Simulation summary

Formula & Functional & Shortest bond from adsorbate Co to surface Si [Å] & Shortest bond from adsorbate Co to surface Co [Å] & Co-P bond length within the adsorbate [Å] & Longest F-P bond length within the adsorbate [Å] \\
\hline
Co(PF$_3$)$_2$ on the Co/Si-terminated (110) surface of CoSi$_2$ & rev-vdW-DF2 & 2.21 & 2.50 & 2.08 & 1.59 \\